Calculated properties

Crystal & Space group & Theory & Result \\
\hline
BSe & C2/m & HSE06+D3 & formation energy -0.25 eV per atom \\
Hg3Cs2Te4 & Ibam & r2SCAN+rVV10 & density 6.67 g/cm³; energy above competing phases -15 meV/atom; cohesive energy 2.16 eV/atom \\